Computed values

Compound	Case	Method	Remark	Highest filled level relative to the wurtzite phase's (aligned at the anions) [eV]	Lowest empty level relative to the wurtzite phase's (aligned at the anions) [eV]
Mg/Zr co-doped rocksalt AlN with 25% Mg and 25% Zr on the cation sites	0 GPa, Al24Mg12Zr12N48 quasirandom supercell, single configuration	HSE06 on r2SCAN+rVV10 geometries	not checked against measurements	-0.41	-0.21
layered hexagonal (held flat) ZnO with Na on 4.17% of the cation sites and B on 4.17% of the cation sites	stress-free, one quasi-random Zn44Na2B2O48 cell	HSE06 on r2SCAN+rVV10 geometries	not checked against measurements	-0.10	-0.01